Al1 Ga3 P4 (#215) was studied in MACE-MPA-0 (machine-learned potential), where its Γ-point frequency of the computational cell's topmost phonon branch equals 408.3 cm⁻¹ and its E_mix (ref. GaP and AlP, both F-43m) equals 2.757 meV/atom. Within PET-OMat-S (machine-learned potential), HfTi3Si2Ge2 (Fmmm) is found to have a Γ-point frequency of the computational cell's topmost phonon branch of 364.0 cm⁻¹ and an E_mix (ref. Ti2SiGe and Hf2SiGe, both Pmmm) of 17.45 meV/atom. Within r2SCAN, SnGeS3Se (P1) is found to have a Γ-point frequency of the computational cell's topmost phonon branch of 398.4 cm⁻¹ and an E_mix (ref. Sn2S3Se and Ge2S3Se, both C2) of -3.712 meV/atom. Within PBEsol, Ga1 O3 Sc1 (#161) is found to have a Γ-point frequency of the computational cell's topmost phonon branch of 642.6 cm⁻¹. zinc-blende ScN (F-43m) was studied in MACE-MPA-0 (machine-learned potential), where its Γ-point frequency of the computational cell's topmost phonon branch equals 580.5 cm⁻¹. Within r2SCAN, a 2D slab of Ga6 S3 Se1 Te2 is found to have a Γ-point frequency of the computational cell's topmost phonon branch of 324.4 cm⁻¹. Within PET-MAD-S 1.6 (machine-learned potential), Ir2 Mo1 O10 W1 (#8) is found to have a Γ-point frequency of the computational cell's topmost phonon branch of 921.9 cm⁻¹ and an E_mix (ref. IrMoO5 and IrWO5, both Amm2) of -0.622 meV/atom. Within Stillinger-Weber (force field), a 2D slab of Mo1 Te8 W3 is found to have a Γ-point frequency of the computational cell's topmost phonon branch of 304.1 cm⁻¹. As1 Sb3 (#160) was studied in PET-OMat-S (machine-learned potential), where its Γ-point frequency of the computational cell's topmost phonon branch equals 179.0 cm⁻¹. Br3 Cl3 Rb2 Sn1 (#42) was studied in r²SCAN+D3(BJ)-ATM, where its Γ-point frequency of the computational cell's topmost phonon branch equals 299.0 cm⁻¹. Within LAK, In1 Sb1 (remark: doubtful) is found to have a Γ-point frequency of the computational cell's topmost phonon branch of 154.2 cm⁻¹. Within PBE, wolframite-type ScNbO4 (P2/c) is found to have a Γ-point frequency of the computational cell's topmost phonon branch of 789.0 cm⁻¹. Ag1 Au3 (#164) was studied in EAM (force field), where its Γ-point frequency of the computational cell's topmost phonon branch equals 140.1 cm⁻¹ and its ΔH_mix from the P63/mmc end members Au and Ag equals -9.919 meV/atom. Within PBE, cubic perovskite RbZnF3 (Pm-3m) is found to have a Γ-point frequency of the computational cell's topmost phonon branch of 457.9 cm⁻¹. As1 Cd1 P1 (#24) was studied in LDA, where its Γ-point frequency of the computational cell's topmost phonon branch equals 369.8 cm⁻¹ and its E_mix (ref. CdAs2 and CdP2, both I4122) equals 21.20 meV/atom. Within PBEsol, Na9 P2 Sb1 (#71) is found to have a Γ-point frequency of the computational cell's topmost phonon branch of 235.2 cm⁻¹.